First-principles data

formula  symmetry  system  method  remark  electron effective mass [electron masses]
C5H7Cl2N5  Pnma  -  r²SCAN+D3(BJ)+SOC  -  2.26
C$_6$H$_2$F$_4$O$_2$  P2$_1$/c  (010) in-plane biaxial strain of +2%  DFT-LDA  -  0.74
C$_3$H$_3$BrN$_2$O$_3$  P2$_1$/m  -  r²SCAN+D4  -  4.57
Au₄TeSeS₆  P1, #1  -  DFT-LDA  -  0.94
AuMgRbTe$_2$  Cmme  -  r2SCAN meta-GGA  doubtful  0.36
C$_7$H$_6$N$_2$  P2$_1$  P = 1 GPa  r²SCAN+D3(BJ)  -  2.62
Bi$_2$NaS$_3$F  P2$_1$/m  -  EV93  -  0.37
C$_{10}$H$_{12}$O$_8$  P-1  -  DFT-LDA  doubtful  5.58
NaSb  P2$_1$/c  -  r2SCAN meta-GGA  -  0.30
SbAs$_5$S$_3$Se$_6$  Cm  uniaxial [100] strain of +3%, laterally clamped  r²SCAN+D3(BJ)  -  0.19
Y$_2$NOCl  P3m1  -  r2SCAN meta-GGA  -  0.55
Ba$_2$Sb$_2$O$_7$  C2/m  -  r2SCAN meta-GGA  -  0.55
C$_{18}$H$_{10}$Cl$_2$O$_2$S$_2$  P-1  uniaxially strained by -2.4% along [100]  TASK  doubtful  7.41
MnCs$_2$F$_4$  I4/mmm  -  LMBJ  not the ground state; doubtful  1.81
Sn$_2$LaKO$_6$  P4/mmm  -  r2SCAN meta-GGA  -  0.24
TaRb$_3$SeTe$_3$  R3m  -  DFT (PBEsol)  -  0.96